First-principles data

| Crystal | Symmetry | Case | Method | Remark | Ionization energy [eV] | measured |
|---|---|---|---|---|---|---|
| InGaMgO4 | R3m | (11-20) surface, 6.7 Å film | PBE0 | - | 7.44 | - |
| BaCd2Sb2 | P-3m1 | (11-20) surface, 4.9 Å film | DFT-PBE | - | 4.14 | - |
| (11-20)-oriented barium antimonate surface | P-31m, No. 162 | film 10.8 angstroms in thickness | DFT-PBEsol | - | 7.01 | - |
| (100)-oriented Ga3PBi2 surface | Imm2, No. 44 | film 8.5 angstroms in thickness | DFT (LDA) | - | 4.64 | - |
| Al2CO | Ima2 | (010) surface, 7.8 Å film | DFT (LDA) | - | 4.46 | - |
| CdI2-type platinum diselenide | - | nanosheet, 2 layers thick | DFT-PBE | - | 4.80 | - |
| (110)-oriented zinc blende gallium antimonide surface | - | film 11.0 angstroms in thickness | DFT-PBE | - | 4.52 | ionisation energy = 4.76 eV (single crystal, (110) face, photoelectric threshold) |
| (11-20)-oriented hexagonal indium(III) nitride surface | - | film 7.2 angstroms in thickness | DFT-r2SCAN | - | 5.52 | - |
| α-PbO2-type SnO2 | Pbcn | (100) surface, 7.2 Å film | DFT-PBE | - | 7.93 | SnO2 (P42/mnm): ionisation energy = 7.9 eV (valence band maximum relative to vacuum) |
| gallium(II) selenide | - | nanosheet | HSEsol | - | 6.29 | - |
| (110)-oriented θ-aluminum oxide surface | - | film 8.6 angstroms in thickness | DFT-PBE | - | 6.45 | - |
| titania | - | thin (110)-oriented layer, ~13 Å thick, outermost O replaced by Se | DFT-PBE | - | 5.49 | - |
| (100)-oriented ordered Si0.5Ge0.5O2 surface | P21, No. 4 | film 4.4 angstroms in thickness | DFT-PBEsol | - | 8.38 | - |
| (110)-oriented gamma-copper iodide surface | F-43m, No. 216 | film 10.6 angstroms in thickness | HSE06+D3(BJ) | - | 5.57 | CuI (F-43m): ionisation energy = 5.2 eV |
| BiAs2SbSe3Te3 | - | sheet | revPBE | doubtful | 5.15 | - |
| (11-20)-oriented BiNaTe2 surface | R3m, No. 160 | film 10.5 angstroms in thickness | DFT-PBEsol | - | 4.97 | - |